Computed values

Ta5As4 (I4/m) by r2SCAN → resistivity ρ_a at T = 300 K 70 μΩ cm, c-axis resistivity at 300 K 29 μΩ cm
AgCuO4Pt (C2/m), 600 K by r2SCAN → frequency ω at which the normalized cumulative κ_L of 100 nm grains reaches 50% 62 1/cm, frequency ω at which the normalized cumulative κ_L of 100 nm grains reaches 90% 261 1/cm
MoO12Sc6 (R-3) by r2SCAN → average linear thermal expansion coefficient at 300 K 7.8 10⁻⁶/K, average linear thermal expansion coefficient between 300 and 1000 K 9.3 10⁻⁶/K, coefficient of thermal expansion at 300 K in the full quasiharmonic approximation 8.0 10⁻⁶/K, Grüneisen parameter γ at 300 K 1.47, isochoric temperature derivative of pressure at 300 K 4.1 MPa/K, volumetric expansion from zero-point vibrations relative to the static lattice 0.76 % of volume
AlN2Sc (Pmc2_1), XPS Sc 2p signal, reference: scandium, in space group 194 by r2SCAN → core-level binding energy referenced to the VBM 397.93 eV, core-level binding energy shift -0.37 eV, initial-state BE shift -2.42 eV, BE shift due to core-hole screening 2.06 eV
Be2GeN4Si (I-4), conduction electrons by HSE06 with spin–orbit coupling → Seebeck coefficient at 600 K and a carrier concentration of 1e+18 cm⁻³ -538 uV/K, Seebeck coefficient at 600 K and a carrier concentration of 1e+19 cm⁻³ -342 uV/K, Seebeck coefficient at 600 K and a carrier concentration of 1e+20 cm⁻³ -166 uV/K, Seebeck coefficient at 600 K and a carrier concentration of 1e+21 cm⁻³ -50 uV/K
GeIn7O8Rh (F-43m) by r2SCAN (remark: signs depend on the cell's orientation) → electronic EO coefficient r41^el -3.78 pm/V
AgCl4Hg (P2_1/c), 300 K by r2SCAN+rVV10 → median mean free path of heat-carrying phonons 6.5 nm, thermal-conductivity-weighted median phonon group velocity 1.4 km/s, median τ of heat-carrying phonons 4.3 ps
P5Tm (P2_1/m), 300 K by r2SCAN → κ_L 7.6 W/m-K, lattice thermal conductivity κ_l in the absence of isotopic disorder 7.6 W/m-K, κ_ph with boundary scattering for 100 nm grains 4.1 W/m-K, phonon thermal diffusivity D_ph 4.3 mm²/s, isochoric volumetric heat capacity 1.77 MJ/(m³ K), heat-capacity-weighted anharmonic phonon linewidth as a percentage of frequency 0.92